Computed values

DFT (r2SCAN) predicts that orthorhombic Mn3 Mo1 N4 (Amm2) has a mean atomic volume of 9.7 Å³ per atom.
r2SCAN+rVV10 predicts that orthorhombic Nb1 O4 Se1 (Pnma) has a calculated smallest direct gap of 2.58 eV.
DFT (PBEsol) gives orthorhombic C1 Fe3 Zn3 (Pbcm) a mean atomic volume of 10.8 Å³ per atom.
r2SCAN+DMFT on the frontier bands at 600 K, paramagnetic predicts that Sr2MoO4 (Cmce) (bands: r2scan, kelvin: 600) has a long-lived μ_loc (DMFT, frontier bands) of 1.9 μB.
DFT (r2SCAN) gives a (100) slab of monoclinic Ca1 N12 Na1 Ni2 Ti8 (C2/m) a surface energy γ of 0.84 J/m2.
DFT (r2SCAN) predicts that the (001) surface of Zn2RhO4 (Imma) has a surface energy γ of 1.37 J/m2.
r2SCAN+rVV10 predicts that tetragonal Ga1 N6 P3 (P4_32_12) has a ΔH_f of -0.56 eV atom⁻¹.
r2SCAN+rVV10 gives chalcopyrite zinc germanium arsenide (I-42d) a mass per unit volume of 5.37 g/cc, a decomposition energy ΔE_d (compound minus competing phases) of -65 meV/atom and an atomization energy per atom of 3.18 eV atom⁻¹. When it is measured, the density is 5.32 g/cm³ (chalcopyrite).